Computed values

According to DFT-HSE06, LaZrN$_{2}$ [R-3m, rhombohedral] (lattice parameters set to YZrN$_{2}$ values) has a computed band gap of 0.0 eV. According to DFT-HSE06, Mg$_{2}$NiO$_{3}$ [Immm, orthorhombic] has a magnetic moment of 0.0 μB/atom. At the DFT (LDA) level, ZrCrAu8 [P4/m] shows a magnetic moment of 0.3 μB/atom. At the DFT-PBEsol level, Au$_{2}$AgGa [P4/mmm, tetragonal] shows a volume of 17 Å³/atom. At the DFT-PBEsol level, ScCoC2 [Amm2] shows a volume of 10 Å³/atom. According to LDA+SOC, ordered MgS$_{0.8}$Te$_{0.2}$ [I-4m2, tetragonal] (+2% (001) biaxial strain) has a computed smallest direct gap of 1.669 eV. According to PET-MAD-S 1.6 (machine-learned potential), Zn$_{2}$Ge [Fm-3m, cubic] has a shear modulus (Hill average) of 24.50 GPa, a Young's modulus (Hill average) of 65.75 GPa, an elastic constant C11 of 91.41 GPa, an elastic constant C12 of 58.00 GPa, an elastic constant C44 of 31.68 GPa and a Poisson's ratio (Hill average) of 0.342. At the MACE-MPA-0 (machine-learned potential) level, LaSn$_{2}$Sb [P4/mmm, tetragonal] shows an elastic constant C44 of 18.02 GPa, a Poisson's ratio (Hill average) of 0.350, a longitudinal speed of sound in a polycrystal of 3.297 km/s, a transverse speed of sound in a polycrystal of 1.585 km/s and an elastic Debye temperature of 174.7 K. According to BEEF-vdW, Zr$_{2}$TiC [P-6m2, hexagonal] has a density of states within about 0.2 eV of the Fermi level of 0.662 states/eV per atom. At the DD-r2SCANH level, Cs$_{2}$SrZn$_{2}$Se$_{3}$S [Cm, monoclinic] shows a computed smallest direct gap of 3.619 eV. According to PET-MAD-S 1.6 (machine-learned potential), RbCdF$_{2}$Br [P4mm, tetragonal] has a volume of 24 Å³/atom. According to DFT-HSE06, In$_{2}$Ga$_{2}$Sb$_{3}$As [P4mm, tetragonal] has a formation energy of 0.0 eV/atom. According to MACE-MPA-0 (machine-learned potential), Zr$_{4}$PtCu [I422, tetragonal] has a lowest optical phonon at the zone centre (negative if imaginary) of 85.69 cm⁻¹. At the r2SCAN+D3(BJ)-ATM level, AgCuCdSnSeS$_{3}$ [P1, triclinic] (+1.5% (010) biaxial strain) shows a computed smallest direct gap of 0.268 eV. According to DFT-PBEsol, InGaPAs [R3m, rhombohedral] has a volume of 24 Å³/atom. At the TM level, InAl$_{2}$PAs$_{2}$ [I-4m2, tetragonal] shows an electron effective mass of 0.34 m_e. According to MACE-MPA-0 (machine-learned potential), Tl$_{3}$VO$_{4}$ [Imm2, orthorhombic] (+1.5% uniaxial deformation along [100]) has an energy relative to the unstrained cell of 0.588 meV/atom and a uniaxial stress, positive in tension of 0.570 GPa. At the vdW-DF-cx level, 4H-Cu [P6$_{3}$/mmc, hexagonal] shows a density of states within about 0.2 eV of the Fermi level of 0.299 states/eV per atom and an energy relative to the fcc structure of 3.01 meV/atom. At the DFT-PBEsol level, Sn$_{3}$Si$_{6}$C [Imm2, orthorhombic] (+1% (001) biaxial strain) shows a volume of 22 Å³/atom. According to DFT-r2SCAN, Mg3SnS4 [P4/mmm] has a lowest optical phonon at the zone centre (negative if imaginary) of 70.04 cm⁻¹. At the DFT-PBEsol level, Al$_{2}$Ga$_{2}$PAsSb$_{2}$ [Amm2, orthorhombic] shows a shear modulus (Hill average) of 35.86 GPa, a Young's modulus (Hill average) of 90.47 GPa, a highest zone-centre vibration of the computed cell of 379.6 cm⁻¹, an energy of mixing from Ga4PAsSb2 and Al4PAsSb2 in the Amm2 structure of 3.764 meV/atom, a Poisson's ratio (Hill average) of 0.261 and a Vickers hardness (empirical estimate) of 5.415 GPa. At the GAM level, InGa3P2Bi2 [Amm2] shows a density of states within about 0.4 eV of the Fermi level of 0.191 states/eV per atom. At the DFT-PBEsol level, InAl$_{4}$SbAs$_{4}$ [R3m, rhombohedral] (+1% (11-20) biaxial strain) shows a volume of 25 Å³/atom. At the PET-OMAD-S (machine-learned potential) level, zinc-blende CdTe [F-43m] (at 1 GPa) shows a longitudinal speed of sound in a polycrystal of 3.186 km/s, a transverse speed of sound in a polycrystal of 1.470 km/s and an elastic Debye temperature of 153.0 K. Experiment gives CdTe (F-43m) at ambient pressure a longitudinal speed of sound of 3.08 km/s. Experiment gives CdTe (zinc blende, F-43m) at ambient pressure a Debye temperature of 163 K (from elastic constants). Experiment gives CdTe (zincblende, F-43m) at ambient pressure a transverse speed of sound of 1.7 km/s (300 K). According to DFT-r2SCAN, Hf$_{3}$CO$_{2}$ [Immm, orthorhombic] (-2% (001) biaxial strain) has a computed band gap of 0.0 eV. According to DFT-HSE06, NaBaAs [P6$_{3}$/mmc, hexagonal] has a density of 4.221 g/cm³, a mean distance to the nearest neighbour of 3.292 Å, a lattice constant a of 5.566 Å, a lattice constant c of 6.899 Å and a mean distance from the Na site to its 14 nearest neighbours of 3.619 Å. At the DFT-HSE06 level, RbSnAs [P3m1, trigonal] shows a computed smallest direct gap of 0.720 eV, a hole mass (harmonic mean over directions) of 0.309 m_e, a shear modulus (Hill average) of 15.43 GPa, a Young's modulus (Hill average) of 38.93 GPa, an elastic constant C11 of 57.64 GPa and an elastic constant C12 of 14.41 GPa. At the DFT-PBEsol level, Na$_{3}$TaSeS$_{3}$ [Cm, monoclinic] shows a bulk modulus of 23 GPa. At the r2SCAN+SOC level, HfZrTa$_{2}$Si$_{2}$ [I4mm, tetragonal] shows a computed band gap of 0.0 eV. At the DFT-PBEsol level, CsK$_{2}$ScP$_{2}$O$_{8}$ [P-3m1, trigonal] shows a static dielectric constant of 10. According to HSE12s, Ag$_{3}$TiF$_{7}$ [R3m, rhombohedral] (+2% uniaxial deformation along [11-20]) has a computed smallest direct gap of 3.887 eV. At the DFT-r2SCAN level, K$_{2}$MgSnS$_{4}$ [I-42m, tetragonal] (remark: without LO-TO splitting) shows a highest zone-center phonon of 374 cm-1.